DFT results

RbLi2BiBr3Cl3 (P1) by AM05 => mixing enthalpy with respect to R-3 RbLi<sub>2</sub>BiCl<sub>6</sub> and R-3 RbLi<sub>2</sub>BiBr<sub>6</sub> -1.385 meV atom⁻¹